r2SCAN+rVV10 gives TlH2SCl (Pmma) a volume of 22.9 A^3/atom.